DFT results

formula  space group  functional  result
Al₂CuAgO₄  P6̄m2  r2SCAN with spin–orbit coupling  valence-band spin splitting 1 meV; conduction-electron spin splitting 0.00 meV
Cs3Ca2CdF9  P-3m1  DFT-r2SCAN  average Bader charge of Cs 0.91 e; average Bader charge of Ca 1.67 e; average Bader charge of Cd 1.49 e; average Bader charge of F -0.84 e
La4As3S  Cmmm  r2SCAN+rVV10  nearest-neighbour La–As distance 3.05 Å; nearest-neighbour La–S distance 3.05 Å
ScLiCs₂I₆  P3̄m1  DFT-HSE06  theoretical band-gap energy 3.3 eV
BaRhSn2Ge  I4mm  DFT-r2SCAN  C11 106 GPa; C12 50.3 GPa; C13 51.2 GPa; C33 117 GPa; C44 33.0 GPa; C66 37.3 GPa
BaCo8P4  I4/m  DFT-r2SCAN  average Bader charge of Ba 1.30 e; average Bader charge of Co 0.14 e; average Bader charge of P -0.61 e
Ag2CrO4  Fddd  DFT-r2SCAN  C11 89.7 GPa; C12 40.1 GPa; C13 98.0 GPa; C22 61.2 GPa; C23 34.8 GPa; C33 171 GPa
IrCa₂BaO₅  Immm  DFT-r2SCAN  imaginary part of the interband dielectric function at 3 eV 0.79; imaginary part of the interband dielectric function at 5 eV 1.4